Computed values

r2SCAN gives Ca2F2Te (#139) a shortest Ca–F distance of 2.34 angstrom and a shortest Ca–Te distance of 3.36 angstrom.

r2SCAN+rVV10 predicts that GeIrS3 (#11) has a shortest Ge–S distance of 2.32 angstrom and a shortest Ir–S distance of 2.37 angstrom.

r2SCAN predicts that RuSc3Si3 (#62) has a shortest Ru–Si distance of 2.37 angstrom, a Si–Si nearest-neighbor distance of 2.43 angstrom and a shortest Sc–Si distance of 2.70 angstrom.

r2SCAN+rVV10 gives Bi3SY5 (#193) a shortest Y–S distance of 2.80 angstrom and a shortest Y–Bi distance of 3.16 angstrom.

r2SCAN gives Al4CoU (#189) a shortest Co–Al distance of 2.33 angstrom and a shortest U–Co distance of 2.77 angstrom.

r2SCAN predicts that CInNb3 (#63) has a shortest Nb–C distance of 2.15 angstrom and a shortest Nb–In distance of 2.89 angstrom.

r2SCAN predicts that IrLa2Si3 (#191) has a shortest Ir–Si distance of 2.38 angstrom and a shortest La–Si distance of 3.24 angstrom.

r2SCAN gives AgSr2 (#140) a shortest Sr–Ag distance of 3.43 angstrom.